DFT results

wurtzite aluminium nitride, vanadium at the aluminum position, charge -1, spin 3/2, about C1 symmetry, nucleus: Al with 4 N at 1.83 to 1.91 Å, 3.11 Å from the atom with the most spin; PBEsol on HSE06 geometries; quadrupole coupling eQVzz/h of ²⁷Al -4.96 MHz; net spin on the atom (in its Voronoi cell) 0.037 electrons
corundum (aluminum(III) oxide), molybdenum at the aluminum position, charge +1, spin 1, about C1 symmetry, nucleus: Al with 6 O at 1.82 to 2.01 Å, 2.87 Å from the atom with the most spin; HSE06; quadrupole coupling eQVzz/h of ²⁷Al -2.70 MHz; field-gradient asymmetry η 0.29; net spin on the atom (in its Voronoi cell) 0.003 electrons; net s spin on the atom (in its PAW sphere) 0.001 electrons